{"formula": "amorphous Ga-Zn oxide (Ga:Zn = 1:2)", "case": "O atom (of a hydroxyl; neighbours Zn at 1.87 Å (which has 4 O), Zn at 1.93 Å (4 O); H at 0.972 Å; 0.97 Å from the defect) at interstitial H (charge +1; as a hydroxyl; nearest metals Zn at 2.4 Å, Zn at 2.5 Å, Ga at 2.6 Å, Zn at 2.7 Å and Ga at 3.4 Å), 1 eV broadening, energy scale calibrated to ZnO's measured peak", "xc": "r2SCAN with a full core hole", "remark": "such values missed their lab check; a learned potential made the glass; includes a lasting rearrangement of the glass", "O K-edge absorption threshold (taken at a cross-section of 0.25 Mb) [eV]": 533.57, "center of gravity of the O K-edge absorption from 528 to 548 eV [eV]": 539.57, "energy of the absorption maximum in the single-peaked O K-edge spectrum [eV]": 537.9}
{"formula": "In-Ga-Zn oxide (amorphous, 1:4:1 metal atomic ratio)", "case": "O atom (of a hydroxyl; neighbours Ga at 1.87 Å (which has 4 O), In at 2.24 Å (6 O), Zn at 2.49 Å (4 O); H at 0.973 Å; 0.97 Å from the defect) at interstitial H (charge +1; as a hydroxyl; nearest metals Ga at 2.3 Å, Ga at 2.6 Å, In at 2.7 Å, Zn at 3.0 Å and Ga at 3.2 Å), spectrum broadened by 1 eV, photon energies calibrated using the experimental ZnO peak", "xc": "r2SCAN with half a core hole", "remark": "such values missed their lab check; a learned potential made the glass", "O K-edge absorption threshold (taken at a cross-section of 0.25 Mb) [eV]": 534.34, "center of gravity of the O K-edge absorption from 528 to 548 eV [eV]": 540.21, "energy position of peak 1 of 2 in the O K-edge X-ray absorption near-edge structure [eV]": 536.5, "O K-edge absorption peak energy (2nd of 2 peaks) [eV]": 539.8}
{"formula": "amorphous indium gallium oxide with an atomic In:Ga ratio of 1:5", "case": "O atom (neighbours Ga at 1.98 Å (which has 6 O), In at 2.11 Å (5 O), In at 2.12 Å (5 O)), quenched structure 7, no defects, broadening of 1 eV, energy axis shifted so the ZnO peak matches experiment", "xc": "LAK with a full core hole on r2SCAN geometries", "remark": "such values missed their lab check; a learned potential made the glass", "O K-edge absorption threshold (taken at a cross-section of 0.25 Mb) [eV]": 531.42, "center of gravity of the O K-edge absorption from 528 to 548 eV [eV]": 538.40, "energy position of peak 1 of 4 in the O K-edge X-ray absorption near-edge structure [eV]": 532.6, "O K-edge absorption peak energy (2nd of 4 peaks) [eV]": 535.8, "photon energy at the 3rd of 4 O K-edge absorption maxima [eV]": 540.8, "X-ray absorption peak energy Ep (O K edge, 4th of 4 peaks) [eV]": 544.0}
{"formula": "In-Ga-Zn oxide (amorphous, 2:1:3 metal atomic ratio)", "case": "O atom (neighbours Zn at 1.94 Å (which has 4 O), Zn at 2.03 Å (4 O), In at 2.10 Å (6 O), Zn at 2.13 Å (4 O)), quenched structure 2, no defects, broadening of 1 eV, energy axis shifted so the ZnO peak matches experiment", "xc": "r2SCAN with half a core hole", "remark": "such values missed their lab check; a learned potential made the glass", "O K-edge absorption threshold (taken at a cross-section of 0.25 Mb) [eV]": 531.62, "center of gravity of the O K-edge absorption from 528 to 548 eV [eV]": 538.56, "energy of the absorption maximum in the single-peaked O K-edge spectrum [eV]": 536.3}
{"formula": "amorphous gallium zinc oxide with an atomic Ga:Zn ratio of 1:5", "case": "O atom (neighbours Zn at 1.90 Å (which has 4 O), Zn at 1.94 Å (3 O), Zn at 2.01 Å (4 O), Zn at 2.06 Å (3 O); 2.82 Å from the defect) at an O vacancy (charge 0; the missing O was bonded to 4 Zn; nearest metals Zn at 1.5 Å, Zn at 1.7 Å, Zn at 2.0 Å, Zn at 2.1 Å and Zn at 2.8 Å), spectrum broadened by 1 eV, photon energies calibrated using the experimental ZnO peak", "xc": "LAK with a full core hole on r2SCAN geometries", "remark": "such values missed their lab check; a learned potential made the glass", "O K-edge absorption threshold (taken at a cross-section of 0.25 Mb) [eV]": 531.55, "center of gravity of the O K-edge absorption from 528 to 548 eV [eV]": 538.56, "energy position of peak 1 of 3 in the O K-edge X-ray absorption near-edge structure [eV]": 536.2, "O K-edge absorption peak energy (2nd of 3 peaks) [eV]": 543.3, "photon energy at the 3rd of 3 O K-edge absorption maxima [eV]": 545.5}
{"formula": "amorphous InGaZnO4 of low density (4.75 g/cm³)", "case": "O atom (of those within 4 Å) whose 1s level changes most at an O vacancy (charge +2)", "xc": "LAK with a full core hole on r2SCAN geometries", "remark": "such values missed their lab check; a learned potential made the glass; some sites aren't minima in HSE06; some sites include a lasting rearrangement of the glass", "O K-edge absorption onset averaged over the 3 sites bonded to 3 In and 1 Zn (0.25 Mb threshold, 1 eV broadening, calibrated to the measured ZnO peak) [eV]": 530.72, "O K-edge absorption onset averaged over the 6 sites bonded to 1 In and 2 Ga (0.25 Mb threshold, 1 eV broadening, calibrated to the measured ZnO peak) [eV]": 531.91, "5-site average of the K-shell photoabsorption threshold Eth of O in a coordination environment of 1 In, 1 Ga and 1 Zn (0.25 Mb crossing, 1 eV smearing, calibrated to the experimental ZnO peak position) [eV]": 531.85, "centroid of the O K-edge X-ray absorption spectrum between 528 and 548 eV, broadened by 1 eV, aligned to the experimental peak of ZnO and averaged over 36 sites [eV]": 538.41, "spectral centre of mass of the O K-edge absorption (528 to 548 eV, 1 eV smearing, calibrated using the measured peak of ZnO, minimum among 36 sites) [eV]": 538.02, "highest O K-edge XAS centroid among 36 sites (528–548 eV window, 1 eV broadening, aligned to the experimental peak of ZnO) [eV]": 538.98}
{"formula": "amorphous indium gallium oxide with an atomic In:Ga ratio of 2:1", "case": "O atom (neighbours Ga at 1.87 Å (which has 4 O), Ga at 1.92 Å (5 O), In at 2.10 Å (6 O); 2.48 Å from the defect) at an O vacancy (charge +2; the missing O was bonded to 1 In and 2 Ga; nearest metals Ga at 2.1 Å, In at 2.2 Å, Ga at 2.6 Å, Ga at 2.8 Å and In at 3.6 Å), spectrum broadened by 1 eV, photon energies calibrated using the experimental ZnO peak", "xc": "r2SCAN with half a core hole", "remark": "such values missed their lab check; a learned potential made the glass; includes a lasting rearrangement of the glass", "O K-edge absorption threshold (taken at a cross-section of 0.25 Mb) [eV]": 532.18, "center of gravity of the O K-edge absorption from 528 to 548 eV [eV]": 539.06, "energy position of peak 1 of 4 in the O K-edge X-ray absorption near-edge structure [eV]": 534.6, "O K-edge absorption peak energy (2nd of 4 peaks) [eV]": 538.7, "photon energy at the 3rd of 4 O K-edge absorption maxima [eV]": 542.0, "X-ray absorption peak energy Ep (O K edge, 4th of 4 peaks) [eV]": 547.1}